Simulation summary

Q: What does r2SCAN meta-GGA give for RbTaSe$_2$ (P$\bar{6}$m2)?
A: The calculated band gap is 0.72 eV.

Q: What does SCAN give for SnGe (P6$_3$mc) (-0.5% uniaxial deformation along [0001])?
A: The calculated band gap is 0.00 eV.

Q: What does HSE06 hybrid DFT give for Al$_2$PBi (I$\bar{4}$2d) (-1.5% uniaxial deformation along [001])?
A: The calculated band gap is 1.37 eV.

Q: What does GGA-PBEsol give for KBaAgVSe$_4$ (I$\bar{4}$)?
A: The calculated band gap is 0.00 eV.

Q: What does HSE06 hybrid DFT give for YNi$_2$Zn (P6$_3$/mmc)?
A: The calculated band gap is 0.00 eV.

Q: What does evGW0@r2SCAN give for Ag$_4$S$_3$O$_3$ (P1) (+1% (100) biaxial strain) (remark: doubtful)?
A: The calculated band gap is 0.51 eV.

Q: What does PBEsol+D3 give for AlGa$_3$N$_2$As$_2$ (P3m1) (at p = 4 GPa)?
A: The calculated band gap is 0.00 eV.

Task: estimate the HSE06 hybrid DFT result for BS (boron monosulfide) (Fm$\bar{3}$m).
Answer: calculated band gap 0.00 eV
As measured, BS (rhombohedral (r-BS), R-3m) has an optical gap of 3.1 eV (powder, absorption onset at 400 nm, p-type, UV-vis absorption).

Task: estimate the BLYP result for Ba$_3$MgO (Pm$\bar{3}$m).
Answer: calculated band gap 0.00 eV

Task: estimate the GGA-PBEsol result for BaCrNiAs$_2$ (I$\bar{4}$m2) (+1.2% (100) biaxial strain).
Answer: calculated band gap 0.00 eV

Task: estimate the revTPSS result for Na2CaHfTe4 (P2/m) (-0.8% biaxial strain in the (001) plane).
Answer: calculated band gap 0.24 eV

Task: estimate the r2SCAN meta-GGA result for SnSi7 (P-4m2) (on the lattice of GeSi7).
Answer: calculated band gap 0.31 eV

Task: estimate the r2SCAN+SOC result for IrRh$_7$ (Fm$\bar{3}$m).
Answer: calculated band gap 0.00 eV

Q: What does OFR2 give for zircon-type hafnium(IV) silicate (-1.5% (001) biaxial strain)?
A: The calculated band gap is 5.59 eV.
Measurements on unstrained HfSiO4 (amorphous) find a band gap of 6.0 eV.

Q: What does r2SCAN meta-GGA give for Sc$_4$HfTaCo$_6$ (I4/mmm)?
A: The calculated band gap is 0.00 eV.

Q: What does HISS give for A15 Mo$_3$Sn (+1.6% (110) biaxial strain)?
A: The calculated band gap is 0.00 eV.